DFT results

Calculations on the (11-20) surface of KZnSb (P-6m2) (11.2 Å film) with DFT-HSE06 yield a calculated band gap of 1.23 eV.

Calculations on BrClO8Sb4Y2 (I4/mmm) with TPSS yield a calculated band gap of 0.71 eV.

With HISS, we obtain for a (110) film of Zr3AlN (about 10 Å thick, with Ga for the outermost Al) a calculated band gap of 0.00 eV.

Calculations on AgGaOS (I2_12_12_1) with DFT-HSE06 yield a calculated band gap of 1.38 eV.

With GW (G₀W₀@HSE06), we obtain for AsBa3Ca3P5 (R3) a calculated band gap of 1.20 eV.

With SCAN+rVV10, we obtain for Bi2LaPd (101) (P4/nmm) (8.4 Å film) a calculated band gap of 0.00 eV.

Calculations on a two-dimensional (2D) nanosheet of I6SnSr2 (C2/m) (2 layers) with HISS+SOC yield a calculated band gap of 3.16 eV.

With optB86b-vdW, we obtain for PtSe3TeV (Pm) a calculated band gap of 0.00 eV.

Calculations on a thin film exposing the (110) face of AlPt (about 9 Å thick, with Si for the outermost Al) with optB88-vdW yield a calculated band gap of 0.00 eV.

With DFT-r2SCAN, we obtain for YTiIr2Al (I-4m2) a calculated band gap of 0.00 eV.

With DFT-HSE06, we obtain for CuLa2Si (11-20) (R3m) (4.2 Å film) a calculated band gap of 0.00 eV.

With evGW0@r²SCAN, we obtain for CaGeMg (Pnma) a calculated band gap of 0.33 eV.